Q: What does transition-state theory on rev-vdW-DF2//r²SCAN+rVV10 (no better than guessing on published processes) give for the initial uptake of MoCl5 after the inhibitor aniline (100 Pa; a full layer wherever it stays) on pristine NiAl(110) against an amorphous SiO2 surface carrying 4.1 OH groups per nm² (precursor at 10 Pa) (remark: this method missed its lab check on sticking probabilities; first steps on ideal surfaces, not a film's selectivity; one patch of a glass that a learned potential made; the slab has a lower form; this approach missed its lab check on selectivity)?
A: The log₁₀ of the uptake selectivity ratio, NiAl(110) over SiO2, at 250 °C is 2.0, the log₁₀ of the uptake selectivity ratio, NiAl(110) over SiO2, at 400 °C is 2.5 and the log₁₀ of the uptake selectivity ratio, NiAl(110) over SiO2, at 550 °C is 2.8.